[DD-PBE0 on HSE06 geometries] 4H-silicon carbide (space group P63mc, #186), tungsten atom occupying a silicon lattice site, 4H polytype, charge +1, spin 1/2, on the quasi-cubic site of Si, about Cs symmetry, nucleus: Si with 4 C at 1.87 to 1.88 Å, 3.14 Å from the atom with the most spin, mean of 2 alike: site spin magnetisation (Voronoi-cell integration) = 0.022 electrons
[PBEsol on HSE06 geometries] diamond cubic Si (space group Fd-3m), As on Si's site next to Zn on Si's site, charge 0, spin 1/2, about Cs symmetry, nucleus: Si with 4 Si at 2.35 to 2.36 Å, 3.81 Å from the atom with the most spin, mean of 2 alike, the higher in isotropic coupling's size of 2 such: site spin magnetisation (Voronoi-cell integration) = 0.016 electrons
[r²SCAN on HSE06 geometries] beta-silicon nitride (space group P63/m, #176), complex of a carbon atom occupying a silicon lattice site and interstitial oxygen, charge -1, spin 1/2, about C1 symmetry, nucleus: C with 1 O at 1.22 Å and 2 N at 1.42 to 1.43 Å, part of the defect, 3.2 Å from the atom with the most spin (remark: this charge is never the stable one): site spin magnetisation (Voronoi-cell integration) = -0.001 electrons
[r²SCAN on HSE06 geometries] low quartz (silica), complex of a magnesium atom occupying a silicon lattice site and a nitrogen atom occupying an oxygen lattice site, charge +2, spin 1/2, about C1 symmetry, nucleus: Si with 4 O at 1.59 to 1.70 Å, 2.71 Å from the atom with the most spin: site spin magnetisation (Voronoi-cell integration) = 0.005 electrons
[DD-PBE0 on HSE06 geometries] m-hafnium oxide, chromium atom occupying a hafnium lattice site, charge -2, spin 2, about C1 symmetry, nucleus: Hf with 7 O at 2.04 to 2.28 Å, 3.48 Å from the atom with the most spin, mean of 2 alike: site spin magnetisation (Voronoi-cell integration) = 0.004 electrons
[PBEsol on HSE06 geometries] zinc-blende Si0.5Ge0.5, complex of a vacant germanium site and interstitial fluorine, an ordered alloy, charge -1, spin 1, about Cs symmetry, nucleus: Si with 1 F at 1.63 Å and 3 Si at 2.34 Å, part of the defect, 4.12 Å from the atom with the most spin: site spin magnetisation (Voronoi-cell integration) = 0.005 electrons